[PET-MAD-S 1.6 (machine-learned potential)] rhombohedral Pb₂SeTe (R-3m): formation energy = -0.60 eV/atom
[PBEsol] cubic SnZrMg₂O₆ (Fm-3m): formation energy = -2.12 eV/atom
[SevenNet-l3i5+D3(BJ) (machine-learned potential)] monoclinic BiLiCl₄ (C2/m): formation energy = -1.37 eV/atom
[PBE+U] orthorhombic NiSrF₄ (Cmc2₁): formation energy = -3.28 eV/atom
[MACE-MPA-0 (machine-learned potential)] monoclinic Pd₃IrSi₄ (Pm): formation energy = -0.59 eV/atom
[TPSS] cubic ZrO2 (Fm-3m) (remark: doubtful: it includes the strain energy of another functional's geometry): formation energy = -3.47 eV/atom; vs experimental value: ZrO2 (α, monoclinic, P21/c): formation enthalpy -263.04 kcal/mol (single crystal, 298.15 K)
[PET-OMAD-S (machine-learned potential)] orthorhombic BiTlCl₄ (Cmmm): formation energy = -0.99 eV/atom
[PBE] Pt3CoB4 (Pm) (remark: doubtful: it includes the strain energy of another functional's geometry): formation energy = -0.03 eV/atom